With rev-vdW-DF2 on r2SCAN+rVV10 geometries, we obtain for one Ti adatom on freestanding perfect 1H-WSe2 monolayer with the in-plane lattice expanded by 6% biaxially (remark: the same calculation in r2SCAN+rVV10 missed its lab check; may not be converged; the highest hop lies on one face, not in the crossing) a relative energy of the permeation transition state (reference: isolated atom) of -1.74 eV.
Calculations on one Zr atom on free-standing monolayer h-BN with a single N vacancy with rev-vdW-DF2 on r2SCAN+rVV10 geometries (remark: the same calculation in r2SCAN+rVV10 missed its lab check) yield a relative energy of the permeation transition state (reference: isolated atom) of -0.93 eV and a transition-state energy for passing through the sheet, relative to an adatom on the pristine sheet of 0.16 eV.
With RPBE on r2SCAN+rVV10 geometries, we obtain for single Cr atom on freestanding 1H-phase MoS2 monolayer with two S vacancies on opposite faces at nearest sites (remark: the same calculation in r2SCAN+rVV10 missed its lab check; the top is a crossing of two electronic states) a relative energy of the permeation transition state (reference: isolated atom) of 0.72 eV and a transition-state energy for passing through the sheet, relative to an adatom on the pristine sheet of 1.56 eV.
With rev-vdW-DF2 on r2SCAN+rVV10 geometries, we obtain for Mo adatom on a free-standing h-BN monolayer with a 21.8° 5-7 grain boundary with N-N bonds (remark: the same calculation in r2SCAN+rVV10 missed its lab check; the highest hop lies on one face, not in the crossing) a relative energy of the permeation transition state (reference: isolated atom) of 0.39 eV and a transition-state energy for passing through the sheet, relative to an adatom on the pristine sheet of 0.65 eV.
Calculations on Al adatom on a free-standing h-BN monolayer with a 21.8° 5-7 grain boundary with N-N bonds with HSE06+rVV10 on r2SCAN+rVV10 geometries (remark: the same calculation in r2SCAN+rVV10 missed its lab check; the highest hop lies on one face, not in the crossing) yield a relative energy of the permeation transition state (reference: isolated atom) of 0.25 eV and a transition-state energy for passing through the sheet, relative to an adatom on the pristine sheet of 0.57 eV.
With r2SCAN+rVV10, we obtain for one Se atom on free-standing graphene with a six-atom hole (one ring) (remark: not checked against measurements; roughly relaxed, and needn't be a minimum or a saddle) an energy relative to the free atom (held at the neck of the widest channel) of -4.03 eV.
With HSE06+rVV10 on r2SCAN+rVV10 geometries, we obtain for one Ir atom on free-standing graphene with a Stone-Wales defect (remark: the same calculation in r2SCAN+rVV10 missed its lab check; the atom heals the defect; the highest hop lies on one face, not in the crossing) a relative energy of the permeation transition state (reference: isolated atom) of -0.06 eV and a transition-state energy for passing through the sheet, relative to an adatom on the pristine sheet of 1.12 eV.
With rev-vdW-DF2 on r2SCAN+rVV10 geometries, we obtain for lone Ni adatom on a suspended 1H-MoS2 sheet, one layer thick, strained 6% in biaxial tension, with two nearest S vacancies on opposite surfaces (remark: the same calculation in r2SCAN+rVV10 missed its lab check; the saddle is unconfirmed; a lower path may be missing) a relative energy of the permeation transition state (reference: isolated atom) of -5.05 eV and a transition-state energy for passing through the sheet, relative to an adatom on the pristine sheet of -1.36 eV.
Calculations on Mo single atom + V_Se(top) in free-standing 1H-MoSe2 monolayer with rev-vdW-DF2 on r2SCAN+rVV10 geometries (remark: the same calculation in r2SCAN+rVV10 missed its lab check; the top is a crossing of two electronic states) yield a relative energy of the permeation transition state (reference: isolated atom) of -1.42 eV and a transition-state energy for passing through the sheet, relative to an adatom on the pristine sheet of -0.31 eV.
Calculations on single Ru atom on suspended single-layer 1T-PtSe2 with one V_Se in the top face with HSE06+rVV10 on r2SCAN+rVV10 geometries (remark: the same calculation in r2SCAN+rVV10 missed its lab check; the top is a crossing of two electronic states) yield a relative energy of the permeation transition state (reference: isolated atom) of -1.90 eV and a transition-state energy for passing through the sheet, relative to an adatom on the pristine sheet of 0.64 eV.
With RPBE-D3(0) on r2SCAN+rVV10 geometries, we obtain for one Cl atom on free-standing monolayer h-BN with a divacancy (remark: r2SCAN+rVV10 missed the one such barrier measured; bonds of the sheet break open; partly strain, at r2SCAN+rVV10's lattice constant) a transition-state energy ETS for penetration (isolated-atom reference) of -2.75 eV, an energy relative to ½ Cl2 (at the transition state for passing through) of -1.45 eV and an energy relative to an adatom on the pristine sheet (at the transition state for passing through) of -2.13 eV.
Calculations on one Ni adatom on free-standing monolayer h-BN with a Stone-Wales defect with RPBE on r2SCAN+rVV10 geometries (remark: the same calculation in r2SCAN+rVV10 missed its lab check; the atom heals the defect) yield a relative energy of the permeation transition state (reference: isolated atom) of 0.04 eV and a transition-state energy for passing through the sheet, relative to an adatom on the pristine sheet of 0.47 eV.